Computed values

| Crystal | Space group | Case | Theory | Remark | Result | lab value |
|---|---|---|---|---|---|---|
| Hf3NbO8 | Cmmm | +2% uniaxial strain along [001], other dimensions held | PBEsol | doubtful: a missing or small moment may come from starting with too little spin, or none | density of states within about 0.4 eV of the Fermi energy 0.400 states/eV per atom | - |
| rhombohedral La2CdPtO6 | R-3, No. 148 | uniaxial strain ε = -2.4% along [1-100] | PBEsol | - | atomic volume 14 Å³ per atom | - |
| trigonal SrRuTeO6 | P312, No. 149 | - | N12 | - | atomic volume 14 Å³ per atom | - |
| monoclinic Sn8TeO7 | Cm, No. 8 | - | rev-vdW-DF2 | - | hole effective mass mh* harmonically averaged over directions 0.867 m₀ | - |
| Mg3MnN2O | P4/mmm | - | rVV10 | - | magnetic moment per atom 0.4 μB per atom | - |
| CdSiO3 | P21/c | +2% uniaxial strain along [010] | PBEsol | - | lowest zone-center optical phonon frequency (negative if imaginary) 34.75 cm^-1; average ε∞ 3.426; direction-averaged n(0) 1.851 | unstrained CdSiO3 (orthorhombic): refractive index = 1.739 (at 589 nm, single value listed) |
| tetragonal Fe2AlS2 | I4/mmm, No. 139 | - | PBEsol+DMFT | - | largest screened d-shell local moment in the paramagnetic phase 0.194 μB; largest instantaneous d-shell moment m_inst 1.796 μB; ratio of the quasiparticle effective mass to the band mass 1.323 | - |
| tetragonal Cs2NaNbOBr5 | I4mm, No. 107 | - | SevenNet-0 (machine-learned potential) | - | heat of formation -1.7 eV per atom | - |